transition-state theory on r2SCAN+rVV10 (no better than guessing on published processes) predicts that the initial uptake of (cyclopentadienyl)tris(dimethylamido)hafnium with no inhibitor on bare Cu(111) versus amorphous Si2N2O with 1.7 NH2, 3.4 OH and 3.4 NH per nm² (precursor at 10 Pa) (remark: this method missed its lab check on sticking probabilities; first steps on ideal surfaces, not a film's selectivity; one patch of a glass that a learned potential made; the slab has a lower form; this approach missed its lab check on selectivity; uptake on Cu(111) may be too high) has a log10 of the uptake rate ratio of Cu(111) to Si2N2O at 150 °C of 0.0, a log10 of the uptake rate ratio of Cu(111) to Si2N2O at 250 °C of -0.1 and a log10 of the uptake rate ratio of Cu(111) to Si2N2O at 350 °C of -0.5.